Simulation summary

[r²SCAN] amorphous In-Ga-Zn oxide (In:Ga:Zn = 1:4:1), O atom (bonded to 1 In and 2 Ga at 1.85 to 2.04 Å), defect-free, quenched sample 3 (remark: such values missed their lab check; a learned potential made the glass): ¹⁷O quadrupolar coupling constant C_Q = 5.64 MHz, EFG tensor asymmetry = 0.46
[HSE06 on r2SCAN geometries] amorphous oxide with a metal composition of In:Ga:Zn = 1:3:6, O atom (bonded to 1 Ga and 2 Zn; 3.26 Å from the defect) at an O vacancy (charge 0; the missing O was bonded to 4 Zn; nearest metals Zn at 1.6 Å, Zn at 1.8 Å, Zn at 1.8 Å, Zn at 2.9 Å and Zn at 3.1 Å) (remark: such values missed their lab check; a learned potential made the glass): ¹⁷O quadrupolar coupling constant C_Q = 2.94 MHz